Crystal  Symmetry  System  Theory  Remark  Result
Ga4SbAs3  Cm  +3% uniaxial strain along [001]  DFT-LDA  -  volume 24.3 Å³/atom
tetragonal Ga₃Ni  P4₂/mnm  -  DFT-LDA  -  volume 15.2 Å³/atom
monoclinic K₄CuAgSbBi  Cm  +1% uniaxial strain parallel to [001]  r2SCAN meta-GGA  -  lattice constant a 8.140 Å; lattice constant b 10.60 Å; lattice constant c 6.360 Å; density 3.989 g/cm³; mean distance to the nearest neighbour 3.072 Å; shortest distance from Ag to its first shell of neighbours 2.690 Å
orthorhombic Cd₂BeSeTe₂  Imm2  lattice fixed to that of BeZn₂SeTe₂  mBJ  -  mean electron effective mass 0.42 m_e
tetragonal NiPt₅  P4/mmm  alternating spin-up and spin-down (001) planes  r2SCAN meta-GGA  -  calculated band gap 0.00 eV
orthorhombic Ti₃SiC  Cmcm  -  HSE06 hybrid DFT  -  volume 13.3 Å³/atom
Ga3NP2  P3m1  -  r2SCAN meta-GGA  -  formation energy -0.33 eV/atom
Rb2AuBr7  I4/mmm  -  DFT-LDA  doubtful: it includes the strain energy of another functional's geometry  formation energy -1.06 eV/atom
Sn2Pb3Si3  Amm2  -  DFT (PBEsol)  -  density of states within about 0.2 eV of the Fermi level 0.153 states/eV per atom
trigonal CdSb₄Te₇  P3̄m1  -  DFT-LDA  doubtful: it includes the strain energy of another functional's geometry  formation energy -0.12 eV/atom
Rb4Al5In  Imm2  -  PBEsol+D3  -  density of states within about 0.2 eV of the Fermi level 0.094 states/eV per atom
Ge6SnSi3C6  Pm  +1% biaxial strain in the (001) plane  r2SCAN0  -  calculated band gap 1.56 eV